Calculated properties

Formula  Symmetry  System  Theory  Remark  Result
hexagonal Cr1 Sc6 Te2  P$\bar{6}$2m  S incorporated on the Te sublattice (STe), 1/6 substitution  HSE06  -  density of states within about 0.4 eV of the Fermi energy 0.549 states/eV per atom
PtPdAl  Pnma  -  rev-vdW-DF2  -  density of states within about 0.4 eV of the Fermi energy 0.339 states/eV per atom
monoclinic Cu1 La4 O7  C2/m  Hf incorporated on the La sublattice (HfLa) (8-fold site), 1/12 substitution  vdW-DF-C09  -  density of states within about 0.4 eV of the Fermi energy 0.096 states/eV per atom
cubic Al1 Ga1 La1 Y1  F$\bar{4}$3m  Ge incorporated on the Al sublattice (GeAl), 1/16 substitution  r2SCAN+SOC  -  density of states within about 0.4 eV of the Fermi energy 0.430 states/eV per atom
monoclinic As1 Nb2 P1  Cm  Hf incorporated on the Nb sublattice (HfNb) (site 3 of 6), 5.56% Hf doping  LAK  doubtful: the k-mesh, or the interpolation on it, may be too coarse  density of states within about 0.4 eV of the Fermi energy 0.289 states/eV per atom
trigonal C1 Ge14 Sn1  P3m1  neutral vacant Ge site (VGe) (site 11 of 14), supercell of 48 atoms  PBEsol  -  density of states within about 0.4 eV of the Fermi energy 0.188 states/eV per atom
GaAlNP  P-4m2  -  optB86b-vdW  -  density of states within about 0.4 eV of the Fermi energy 0.101 states/eV per atom
tetragonal Ge1 Ni1 Pd1  P4/nmm  Mo incorporated on the Pd sublattice (MoPd), 25% Mo doping  r2SCAN  -  density of states within about 0.4 eV of the Fermi energy 0.601 states/eV per atom
Ir4Ni4Pd  I4/mmm  -  r2SCAN+rVV10  -  density of states within about 0.4 eV of the Fermi energy 1.067 states/eV per atom; spin polarisation near the Fermi level -16.40 %; largest local spin magnetic moment μ$_{spin}$ 0.783 μB; mixing energy relative to Ir$_4$Ni$_5$ and Ir$_4$Pd$_5$ in the I4/mmm structure 15.03 meV per atom
tetragonal hafnium diantimonide  P4/nmm  -  HSE06  -  density of states within about 0.4 eV of the Fermi energy 0.275 states/eV per atom
1T-platinum ditelluride  -  -  r2SCAN+rVV10  -  density of states within about 0.4 eV of the Fermi energy 0.367 states/eV per atom
Hf4Ta3MoGe4  Pm  -  r2SCAN  -  density of states within about 0.4 eV of the Fermi energy 0.353 states/eV per atom; mixing energy relative to HfMoGe and HfTaGe in the Pnma structure -23.72 meV per atom
tetragonal Ge1 Hf4 Sn1  P4/mcc  neutral vacant Hf site (VHf), supercell of 24 atoms  r2SCAN  -  density of states within about 0.4 eV of the Fermi energy 0.641 states/eV per atom
rhombohedral Ni1 Ta2 V3  R$\bar{3}$m  -  HISS  -  density of states within about 0.4 eV of the Fermi energy 0.785 states/eV per atom
HfRh6SiP3  P-6  -  r2SCAN+SOC  -  density of states within about 0.4 eV of the Fermi energy 0.427 states/eV per atom
La3Ag5Zn6  C2/m  neutral Ag-on-La antisite (17-fold site), 28-atom cell  M06-SX  -  density of states within about 0.4 eV of the Fermi energy 0.374 states/eV per atom
Nb2Pd9Bi  P4/mmm  -  vdW-DF-cx  -  density of states within about 0.4 eV of the Fermi energy 0.751 states/eV per atom
MoV4SSe9  R3m  -  rMS-RPBEl  -  density of states within about 0.4 eV of the Fermi energy 0.221 states/eV per atom; spin polarisation near the Fermi level -11.98 %; largest local spin magnetic moment μ$_{spin}$ 1.138 μB
orthorhombic Ag1 Ba1 Pd1 Sb2  Cmme  Bi incorporated on the Sb sublattice (BiSb) (4-fold site), 1/12 substitution  r2SCAN+SOC  -  density of states within about 0.4 eV of the Fermi energy 0.366 states/eV per atom
rocksalt titanium carbide  -  Cr incorporated on the Ti sublattice (CrTi), 3.7% Cr doping  HISS  -  density of states within about 0.4 eV of the Fermi energy 0.137 states/eV per atom
tetragonal Ni1 Ru2 Y3  P4/mmm  neutral Ru-on-Y antisite defect (RuY) (8-fold site), supercell of 24 atoms  r2SCAN  -  density of states within about 0.4 eV of the Fermi energy 0.589 states/eV per atom; spin polarisation near the Fermi level -2.81 %; total spin magnetic moment of the cell 3.368 μB; largest local spin magnetic moment μ$_{spin}$ 1.524 μB
In4N2PSb  Amm2  -  vdW-DF2  -  density of states within about 0.4 eV of the Fermi energy 0.192 states/eV per atom
monoclinic Mo6 Nb5 Ta1  C2/m  Hf incorporated on the Nb sublattice (HfNb) (site 3 of 3), 1/10 substitution  vdW-DF-C09  -  density of states within about 0.4 eV of the Fermi energy 0.782 states/eV per atom
tetragonal Al1 Ge3 Ni4 Y2  P$\bar{4}$m2  -  PBEsol  -  density of states within about 0.4 eV of the Fermi energy 0.607 states/eV per atom